Calculated properties

At the level of a mean-field microkinetic model on optB88-vdW//rev-vdW-DF2 (worse than guessing on published processes), thermal ALD of ZrSi2 onto the Si-terminated ZrSi2(021) substrate (c < a < b axis convention) from Zr(N(CH3)2)4, then Si3H8 (doses: 10 Pa for 2 s then 100 Pa for 10 s, with 5 s purges) (remark: this model missed its lab check; growth from the precursor alone may be false; the model has no sink for the precursor's carbon, so any that stays limits growth; self-limited growth, with solid C favoured; the precursor alone deposits more if its residues can form a compound; not yet steady; growth that counts as self-limited may still rise with the dose) shows a net growth per cycle (GPC) of Si at 400 °C of 2.9 atoms/nm² and a net growth per cycle (GPC) of Zr at 400 °C of 1.5 atoms/nm².